Calculated properties

r2SCAN gives FeNbN [P4/nmm] a perceptual lightness L* of 75, an a* coordinate in CIELAB color space of 1, a CIE b* of 0.00 and a chroma (C*ab) of 1.
r2SCAN gives La3Rh2Ga3 [P-62m] a perceptual lightness L* of 80, an a* coordinate in CIELAB color space of -2, a CIE b* of 8 and a chroma (C*ab) of 8.
r2SCAN gives YFe2B2 [I4/mmm] a perceptual lightness L* of 74, an a* coordinate in CIELAB color space of -1, a CIE b* of 0.00 and a chroma (C*ab) of 1.
r2SCAN+rVV10 gives CaLa4Te5 [I4/mmm] a perceptual lightness L* of 46, an a* coordinate in CIELAB color space of 12, a CIE b* of 1 and a chroma (C*ab) of 12.
r2SCAN gives Pd4CuIn [C2/m] a perceptual lightness L* of 81, an a* coordinate in CIELAB color space of 0.00, a CIE b* of 6 and a chroma (C*ab) of 6.
r2SCAN+rVV10 gives BaMgPd [Cmcm] a perceptual lightness L* of 76, an a* coordinate in CIELAB color space of 2, a CIE b* of 1 and a chroma (C*ab) of 2.
r2SCAN gives La4ZnAl3 [R-3m] a perceptual lightness L* of 82, an a* coordinate in CIELAB color space of 0.00, a CIE b* of -7 and a chroma (C*ab) of 7.
r2SCAN gives Ba3Pd2O7 [I4/mmm] a perceptual lightness L* of 57, an a* coordinate in CIELAB color space of 0.00, a CIE b* of 21 and a chroma (C*ab) of 21.
r2SCAN gives Sr2Ag12Al5 [R-3m] a perceptual lightness L* of 87, an a* coordinate in CIELAB color space of 1, a CIE b* of 6 and a chroma (C*ab) of 6.
r2SCAN predicts that LaGaSn [Cc] has a perceptual lightness L* of 76, an a* coordinate in CIELAB color space of 0.00, a CIE b* of -2 and a chroma (C*ab) of 2.
r2SCAN predicts that Ca2YCu [P4mm] has a perceptual lightness L* of 82, an a* coordinate in CIELAB color space of 3, a CIE b* of 11 and a chroma (C*ab) of 12.
r2SCAN predicts that Ni2Rh4GaAl [P4/mmm] has a perceptual lightness L* of 84, an a* coordinate in CIELAB color space of 1, a CIE b* of 3 and a chroma (C*ab) of 3.